{"formula": "interstitial O near the interface of SiO2 on Si3N4", "case": "2.4 Å into the amorphous Si3N4 from interface 1, bonded to 2 Si at charge 0, bonded to 2 Si at charge -2", "xc": "HISS", "remark": "one site in one model; the same calculation in HSE06 missed its lab check", "trap energy ET − EV for the 0/-2 transition, with respect to the a-Si3N4 valence band [eV]": 2.46}